Calculated properties

formula; symmetry; method; calculated E_onset − E_g [eV]; absorption threshold for vertical transitions at α = 10 μm⁻¹ [eV]; direct-transition absorption coefficient α(589 nm) [per μm]; theoretical maximum power conversion efficiency of a 0.5 μm thick solar cell from direct absorption [%]
tetragonal RbSi; I4_1/acd; r2SCAN shifted to the HSE06 gap; 0.24; 2.19; 6.2; 20.0